First-principles data

* KFeFCl₂ [#123], O-for-F substitution (OF), 1/6 substitution: hybrid DFT (HSE06) (remark: doubtful) calculated widest gap near the Fermi level 1.361 eV